First-principles data

* Ge3N8Si3 [Pm, monoclinic]: HSE03 calculated smallest direct gap 4.523 eV